Computed values

Task: estimate the HSE06 ΔSCF on r2SCAN+rVV10 geometries result for a C atom (bonded to 2 H, C and Al; one of 3 alike) of intact adsorbed AlEt3 on (0001) surface of α-quartz (SiO2) with 9.7 geminal silanol groups per nm² (θ = 0.70 nm⁻²) (remark: not checked against measurements).
Answer: core-level C 1s binding-energy shift (relative to C bonded to 2 H, C and Al in gaseous AlEt3) -0.98 eV